Simulation summary

Within r2SCAN+D3(BJ), orthorhombic TaGeTe4 (Cmc21) is found to have a unit-cell edge length a of 3.828 Å, a b-axis lattice constant of 16.20 Å, a c-axis length of 10.89 Å, a ρ of 7.511 g/cm^3, an average nearest-neighbour interatomic distance of 2.754 Å and an average interlayer spacing of 8.100 Å. orthorhombic YNi2Zn(001) surface (Pmma) (13.0 Å film) was studied in r2SCAN+rVV10, where its WF equals 3.61 eV. A neutral tantalum antisite on the titanium site (Ta_Ti) in rhombohedral Ti2TaMo2 (R-3m) (35-atom cell, from the pure elements) was studied in PBEsol, where its energy of formation equals 0.01 eV. Zr2Nb2BiSb (Cmcm) was studied in r2SCAN, where its calculated E_gap equals 0.00 eV.